alpha-O (C2/m): calculated and measured properties

Density. Calculations give 1.407 g/cm³ with HSE06+D3 and 1.537 g/cm³ with rVV10. Experiment gives 1538 kg/m³, or 1.538 g/cm³ (α) and 1.53 g/cm³ (α, crystallographic).